At the r²SCAN level, an In atom (with a share of the trapped electrons; neighbours O at 2.10, 2.17, 2.23 and 2.36 Å; nearest metal In at 2.80 Å; 4.63 Å from the defect) at interstitial H (charge -1; as a hydroxyl; nearest metals Ga at 2.4 Å, In at 2.6 Å, In at 2.8 Å, Ga at 2.8 Å and In at 2.8 Å) in underdense amorphous InGaZnO4 of density 5.53 g/cm³ (remark: such values missed their lab check, which had only other elements; a learned potential made the glass; the structure isn't a minimum in HSE06; metals trap two of the electrons, and in HSE06 such forms are almost never as stable as charge +1; includes a lasting rearrangement of the glass; the sign means little, as η is near 1) shows a ¹¹⁵In quadrupole coupling C_Q (eQV_zz/h) of -237 MHz and an asymmetry η_Q of the quadrupole coupling tensor of 0.92.